Computed values

Formula, System, Method, Remark, Result
dissociation of adsorbed Al(N(CH3)2)3Cl into adsorbed Al(N(CH3)2)3 and Cl on Al-terminated RuAl(100), -, optB88-vdW//rev-vdW-DF2, the same calculation in rev-vdW-DF2 missed its lab check, forward activation barrier from the adsorbed reactant 0.94 eV
Ni(CH2CHCH2)(CH2CHCH)(a) → Ni(CH2CHCH2)(a) + CH2CHCH(a) at the Si-terminated NiSi2(111) surface, -, rev-vdW-DF2, this method missed its lab check, forward activation barrier from the adsorbed reactant 0.20 eV
AlBrCl2(ads) → AlCl2(ads) + Br(ads) on Al-terminated Al3Ti(110), -, r²SCAN+rVV10//rev-vdW-DF2, the same calculation in rev-vdW-DF2 missed its lab check, forward activation barrier from the adsorbed reactant 0.19 eV; transition-state energy referenced to the vapor-phase reactant -2.01 eV
SiH2F* → SiHF* + H* on the Si/Ti-terminated C54-TiSi2(131) surface (lattice parameters a < b < c), -, optB88-vdW//rev-vdW-DF2, the same calculation in rev-vdW-DF2 missed its lab check, forward activation barrier from the adsorbed reactant 0.55 eV
the reaction CH3N(CH)CH* → CH3NCH* + CH* on Ni(111), -, optB88-vdW//rev-vdW-DF2, the same calculation in rev-vdW-DF2 missed its lab check, forward activation barrier from the adsorbed reactant 0.60 eV
Al(CH3)F2(ads) → Al(CH3)F(ads) + F(ads) on IrAl(110) with mixed Al/Ir termination, -, rev-vdW-DF2, this method missed its lab check, forward activation barrier from the adsorbed reactant 0.71 eV; transition-state energy referenced to the vapor-phase reactant -1.32 eV
the reaction H2* → 2 H* on Ir(111), -, RPBE//rev-vdW-DF2, "a stray imaginary mode, so a lower structure may lie near; the saddle is mainly another motion than the bond's breaking", forward activation barrier from the adsorbed reactant 0.16 eV; transition-state energy referenced to the vapor-phase reactant 0.18 eV
BH2Br* dissociation to BHBr* + H* at the (110) surface of molybdenum, -, r²SCAN+rVV10//rev-vdW-DF2, the same calculation in rev-vdW-DF2 missed its lab check, forward activation barrier from the adsorbed reactant 0.53 eV; transition-state energy referenced to the vapor-phase reactant -2.66 eV
CH3CH2CH2CH* dissociation to CH3CH2CH2C* + H* at the (211) surface of rhodium, -, rev-vdW-DF2, this method missed its lab check, forward activation barrier from the adsorbed reactant 0.20 eV
CH3CH2CH2(ads) → CH3CHCH2(ads) + H(ads) on CoSi(100) with mixed Co/Si termination, -, rev-vdW-DF2, this method missed its lab check, forward activation barrier from the adsorbed reactant 0.69 eV
Mo(CO)6(a) → Mo(CO)5(a) + CO(a) at the Si-terminated Mo3Si(110) surface, -, rev-vdW-DF2, this method missed its lab check, forward activation barrier from the adsorbed reactant 0.71 eV; transition-state energy referenced to the vapor-phase reactant 0.32 eV
PF2O* dissociation to PF2* + O* at the (0001) surface of cobalt, -, rev-vdW-DF2, this method missed its lab check, forward activation barrier from the adsorbed reactant 1.06 eV
the reaction SiHCH2CHCH2* → CH2CHCH2* + SiH* on Si-terminated CoSi2(111), -, RPBE//rev-vdW-DF2, -, forward activation barrier from the adsorbed reactant 0.58 eV
the reaction Al(CH3)3* → Al(CH3)2* + CH3* on Al/Ni-terminated NiAl(110) precovered with 22.4 Ni per nm², 0.94 nm² cell, RPBE//rev-vdW-DF2, "the surface itself rearranges; the program warned about an electronic state; the layer rearranges into a higher form than its reference, and a lower one may exist; an adsorbed state may be short-lived", forward activation barrier from the adsorbed reactant 0.77 eV
the reaction CH3N(C)CH2CH2N(C)CH2* → CH3N(C)CH2CH2NC* + CH2* on Al/Co-terminated CoAl(110), -, optB88-vdW//rev-vdW-DF2, the same calculation in rev-vdW-DF2 missed its lab check, forward activation barrier from the adsorbed reactant 0.83 eV
the reaction C2H2* → 2 CH* on Ru(0001), -, optB88-vdW//rev-vdW-DF2, the same calculation in rev-vdW-DF2 missed its lab check, forward activation barrier from the adsorbed reactant 0.78 eV; transition-state energy referenced to the vapor-phase reactant -2.23 eV